- potassium orthovanadate (Pmn21, orthorhombic): r2SCAN meta-GGA density 2.40 g/cm³, energy above competing phases 45 meV/atom, cohesive energy 4.65 eV/atom
- K3AlP2 (Ibam): r2SCAN meta-GGA net moment 0.00 μB per atom